1. SiMe2(NMe2)2 adsorbed on bare α-quartz SiO2(0001), closed by siloxane bridges, adsorbed without dissociation, 0.70/nm²: r2SCAN+rVV10 shortest nonbonded distance from adsorbate H to surface O 2.55 Å, largest change in Si-N bond length on adsorption 0.022 Å, largest change in C-N bond length on adsorption 0.010 Å